Computed values

formula & symmetry & theory & remark & energy of mixing from WO3 and WS3 in the P6/mmm structure [meV/atom] \\
\hline
WS2O & P6/mmm, no. 191 & vdW-DF2 & doubtful: it includes the strain energy of another functional's geometry & -33.92 \\